Compound, Symmetry, System, Functional, Remark, Formation energy E_f [eV]
cubic Cu4 Hf1 Ir1, "F-43m, cubic", "point defect Cu_{Ir}^0, 24-atom simulation cell, with respect to the elemental phases", r2SCAN+SOC, doubtful: it includes the strain energy of another functional's geometry, 0.8
tetragonal Al4 Pd1 Pt3 Sr2, "P-4m2, tetragonal", "point defect Pt_{Al}^0 (site 1 of 3), 30-atom simulation cell, with respect to the elemental phases", r2SCAN, -, 0.8
rhombohedral Al3 Au1 Sc2, "R-3m, rhombohedral", "point defect Al_{Sc}^0, 24-atom simulation cell, with respect to the elemental phases", PBEsol, -, 1.6
orthorhombic Ca1 Zn1, "Cmcm, orthorhombic", "point defect V_{Zn}^0, 24-atom cell, Ca-rich growth conditions", r2SCAN, -, 0.3
Pd4Ge, Cmmm, "neutral Pd vacancy (next to 2 Ge and 9 Pd), 30-atom cell, Ge-rich", r2SCAN, -, 0.9
rhombohedral As6 Ga3 In4 Sb1, "R3m, rhombohedral", "point defect Sb_{In}^0 (site 4 of 4), 42-atom simulation cell, with respect to the elemental phases", PBEsol, -, 1.7
rhombohedral C5 Ti2 V1 Zr2, "R-3m, rhombohedral", "point defect v_{Ti}^0, 40-atom simulation cell, with respect to the elemental phases", r2SCAN, -, 8.5
tetragonal Cs1 Rb1 Te1, "P4/nmm, tetragonal", "point defect V_{Rb}^0, 24-atom simulation cell, with respect to the elemental phases", HSE06, doubtful: it includes the strain energy of another functional's geometry, 2.9
triclinic Au3 Ga2 Y1, "P-1, triclinic", "point defect Y_{Au}^0 (next to 3 Au, 5 Ga and 2 Y), 24-atom simulation cell, with respect to the elemental phases", r2SCAN, doubtful: it includes the strain energy of another functional's geometry, 0.3
Ca5Bi3O12, P-62m, "neutral O vacancy (5-fold site), 40-atom cell, from the pure elements", r2SCAN, -, 1.9
trigonal Si11 Sn1, "P31m, trigonal", "point defect H_{i}^0, 36-atom cell, Si-rich growth conditions", HSE06, doubtful: it includes the strain energy of another functional's geometry, 1.7
monoclinic ordered Hf0.5Ti2.5VN2, "Pm, monoclinic", "point defect N_{i}^0, 36-atom simulation cell, with respect to the elemental phases", r2SCAN+SOC, -, -2.7
tetragonal As4 Ni4 Ti3, "I-42m, tetragonal", "point defect V_{Ti}^0 (site 2 of 2), 33-atom simulation cell, with respect to the elemental phases", HSE06, doubtful: it includes the strain energy of another functional's geometry, 4.3
PbCdSn2Te4, P2/m, "neutral Cd-on-Pb antisite, 32-atom cell, from the pure elements", PBEsol, -, 0.2
triclinic As2 Ga6 P1 Sb3, "P1, triclinic", "point defect V_{Ga}^0 (site 6 of 6), 24-atom simulation cell, with respect to the elemental phases", PET-OMAD-S (machine-learned potential), -, 2.3
orthorhombic As2 Ga3 In3 P4, "Pmm2, orthorhombic", "point defect P_{In}^0 (next to 2 As and 2 P), 24-atom simulation cell, with respect to the elemental phases", r2SCAN, -, 2.4